r²SCAN run on Fe₂V₄Si₅ (Ibam), absolute temperature 300 K (remark: metallic, and in good metals electrons carry most of the heat; the lattice part leaves out scattering by electrons, so may be too high) finished: κL along a = 8.0 W m⁻¹ K⁻¹, lattice thermal conductivity along the b axis = 8.7 W m⁻¹ K⁻¹, lattice part of the thermal conductivity along c = 12 W m⁻¹ K⁻¹
r²SCAN run on PtCaSbO₆ (P3̄1c) finished: root-mean-square displacement of calcium along the c axis at 298 K = 0.079 Å, rms displacement of Ca perpendicular to c at 298 K = 0.086 Å, root-mean-square displacement of platinum along the c axis at 298 K = 0.072 Å, rms displacement of Pt perpendicular to c at 298 K = 0.058 Å, root-mean-square displacement of antimony along the c axis at 298 K = 0.078 Å, rms displacement of Sb perpendicular to c at 298 K = 0.064 Å